compound & space group & theory & remark & energy of mixing from BN and GaN in the P-6m2 structure [meV/atom] \\
\hline
orthorhombic GaB$_{2}$N$_{3}$ & Amm2 & rev-vdW-DF2 & doubtful: the cell and its end members may not have kept one structure & 93.21 \\